DFT results

LDA on r2SCAN+rVV10 geometries predicts that a 6-cation-layer (0001) free-standing slab of La$_{2}$O$_{3}$ in the hexagonal P-3m1 phase (indexed on a 3.9 × 3.9 × 6.1 Å cell, 2×2 cell, bare, doped with 1 Hf for La and 1 N for O per 53 Å² cell, dopants in the middle layers) (remark: not checked against measurements) has a solution energy (taking up monoclinic HfO2 and NH3 and giving off hexagonal La2O3 and H2O) of 3.777 eV per Hf and a magnitude of the doping-induced change in the vacuum-level step of 0.31 eV.